{"compound": "monoclinic Pd2CuRb3F9", "space_group": "C2/m, monoclinic", "method": "r²SCAN", "shortest Cu–F bond length [Å]": 1.93, "shortest Pd–F bond length [Å]": 2.12, "shortest Rb–F bond length [Å]": 2.90}
{"compound": "monoclinic Al3Mo4V2C3", "space_group": "C2/c, monoclinic", "method": "r²SCAN", "shortest V–C bond length [Å]": 2.01, "shortest Mo–C bond length [Å]": 2.10, "shortest Mo–Al bond length [Å]": 2.75}
{"compound": "monoclinic MoCa2K3O6", "space_group": "C2/m, monoclinic", "method": "r2SCAN+U", "shortest Mo–O bond length [Å]": 1.94, "shortest Ca–O bond length [Å]": 2.33, "shortest K–O bond length [Å]": 2.64}
{"compound": "monoclinic Pt3IrLa6", "space_group": "P21/c, monoclinic", "method": "r²SCAN", "shortest La–Ir bond length [Å]": 2.78, "shortest La–Pt bond length [Å]": 2.86}
{"compound": "trigonal TcTlKBr6", "space_group": "P-31c, trigonal", "method": "r2SCAN+rVV10", "shortest Tc–Br bond length [Å]": 2.52, "shortest K–Br bond length [Å]": 3.24, "shortest Tl–Br bond length [Å]": 3.26}
{"compound": "triclinic Ca2Ba13", "space_group": "P-1, triclinic", "method": "r²SCAN", "shortest Ba–Ca bond length [Å]": 4.19, "smallest barium–barium separation d_min [Å]": 4.30}
{"compound": "tetragonal Ga2PdRhLa", "space_group": "I-4m2, tetragonal", "method": "r²SCAN", "shortest Pd–Ga bond length [Å]": 2.49, "shortest Rh–Ga bond length [Å]": 2.49, "shortest La–Ga bond length [Å]": 3.29}
{"compound": "monoclinic AgZrO5As", "space_group": "C2/c, monoclinic", "method": "r²SCAN", "shortest As–O bond length [Å]": 1.69, "shortest Zr–O bond length [Å]": 2.02, "shortest Ag–O bond length [Å]": 2.26}
{"compound": "tetragonal CrInCl2F", "space_group": "P4/mmm, tetragonal", "method": "r2SCAN+U", "shortest Cr–F bond length [Å]": 1.96, "shortest Cr–Cl bond length [Å]": 2.61, "shortest In–Cl bond length [Å]": 3.26}
{"compound": "monoclinic C2H3CdCl2N3S", "space_group": "P21/c, monoclinic", "method": "r2SCAN+rVV10", "shortest Cd–Cl bond length [Å]": 2.63}
{"compound": "InGa6Al", "space_group": "Amm2", "method": "r²SCAN", "smallest gallium–gallium separation d_min [Å]": 2.67, "shortest Ga–Al bond length [Å]": 2.78, "shortest In–Ga bond length [Å]": 2.91}
{"compound": "C6H4BO2Br", "space_group": "C2/c", "method": "r2SCAN+rVV10", "shortest C–H bond length [Å]": 1.08, "shortest B–O bond length [Å]": 1.38, "smallest carbon–carbon separation d_min [Å]": 1.38, "shortest B–Br bond length [Å]": 1.90}
{"compound": "Pu2Ni17", "space_group": "P63/mmc", "method": "r²SCAN", "smallest nickel–nickel separation d_min [Å]": 2.34, "shortest Pu–Ni bond length [Å]": 2.80}
{"compound": "cubic Fr2MgFeC6N6", "space_group": "Fm-3m, cubic", "method": "r²SCAN", "shortest C–N bond length [Å]": 1.17, "shortest Fe–C bond length [Å]": 1.88, "shortest Mg–N bond length [Å]": 2.16, "shortest Fr–N bond length [Å]": 3.71}
{"compound": "hexagonal GaAuU", "space_group": "P63/mmc, hexagonal", "method": "r²SCAN", "shortest Au–Ga bond length [Å]": 2.77, "smallest uranium–uranium separation d_min [Å]": 2.97}
{"compound": "orthorhombic La5Si2C2", "space_group": "Pbam, orthorhombic", "method": "r²SCAN", "smallest carbon–carbon separation d_min [Å]": 1.38, "shortest La–C bond length [Å]": 2.42, "shortest La–Si bond length [Å]": 3.11}
{"compound": "tetragonal SnInY2", "space_group": "P4/mmm, tetragonal", "method": "r²SCAN", "shortest Y–In bond length [Å]": 3.30, "shortest Y–Sn bond length [Å]": 3.30}
{"compound": "monoclinic TiCoKSe3", "space_group": "P21/m, monoclinic", "method": "r²SCAN", "shortest Co–Se bond length [Å]": 2.36, "shortest Ti–Se bond length [Å]": 2.53, "shortest K–Se bond length [Å]": 3.24}
{"compound": "tetragonal Co4SrSi6", "space_group": "I-42m, tetragonal", "method": "r²SCAN", "shortest Co–Si bond length [Å]": 2.21, "shortest Sr–Co bond length [Å]": 2.98}
{"compound": "trigonal Cu7Pd2", "space_group": "P-31m, trigonal", "method": "r²SCAN", "smallest copper–copper separation d_min [Å]": 2.50, "smallest palladium–palladium separation d_min [Å]": 2.61}
{"compound": "triclinic AlAg2AsS4", "space_group": "P1, triclinic", "method": "r²SCAN", "shortest Al–S bond length [Å]": 2.17, "shortest As–S bond length [Å]": 2.29, "shortest Ag–S bond length [Å]": 2.46}
{"compound": "triclinic CoRe2O8·4H2O", "space_group": "P-1, triclinic", "method": "r2SCAN+U+rVV10", "shortest O–H bond length [Å]": 0.98, "shortest Re–O bond length [Å]": 1.72, "shortest Co–O bond length [Å]": 2.06}
{"compound": "monoclinic Au2CuMg8", "space_group": "C2/m, monoclinic", "method": "r²SCAN", "shortest Mg–Cu bond length [Å]": 2.66, "shortest Mg–Au bond length [Å]": 2.73}
{"compound": "monoclinic TcScCa2O6", "space_group": "P21/c, monoclinic", "method": "r²SCAN", "shortest Tc–O bond length [Å]": 1.94, "shortest Sc–O bond length [Å]": 2.07, "shortest Ca–O bond length [Å]": 2.35}
{"compound": "monoclinic Cr3LiO8", "space_group": "C2/m, monoclinic", "method": "r2SCAN+U", "shortest Cr–O bond length [Å]": 1.58, "shortest Li–O bond length [Å]": 2.14}
{"compound": "Sm3GaC", "space_group": "Pm-3m", "method": "r²SCAN", "shortest Sm–C bond length [Å]": 2.49, "shortest Sm–Ga bond length [Å]": 3.52}
{"compound": "monoclinic IrPtS4", "space_group": "C2/m, monoclinic", "method": "r2SCAN+rVV10", "shortest Ir–S bond length [Å]": 2.36, "shortest Pt–S bond length [Å]": 2.38}
{"compound": "orthorhombic Zn4Pd", "space_group": "Cmmm, orthorhombic", "method": "r²SCAN", "smallest zinc–zinc separation d_min [Å]": 2.46, "shortest Pd–Zn bond length [Å]": 2.55}
{"compound": "tetragonal Ag2LiAsO4", "space_group": "I-4, tetragonal", "method": "r²SCAN", "shortest As–O bond length [Å]": 1.70, "shortest Li–O bond length [Å]": 1.93, "shortest Ag–O bond length [Å]": 2.35}
{"compound": "LiCa2MnH6", "space_group": "Fm-3m", "method": "r²SCAN", "shortest Mn–H bond length [Å]": 1.68, "shortest Li–H bond length [Å]": 1.87, "shortest Ca–H bond length [Å]": 2.52}
{"compound": "triclinic Rb2In2B2P4O18H2", "space_group": "P-1, triclinic", "method": "r²SCAN", "shortest H–O bond length [Å]": 0.97, "shortest B–O bond length [Å]": 1.45, "shortest P–O bond length [Å]": 1.51, "shortest In–O bond length [Å]": 2.13, "shortest Rb–O bond length [Å]": 2.90}
{"compound": "Sr3Cu2Cd2As4", "space_group": "P-3m1", "method": "r²SCAN", "shortest Cu–As bond length [Å]": 2.51, "shortest Cd–As bond length [Å]": 2.67, "shortest Sr–As bond length [Å]": 3.15}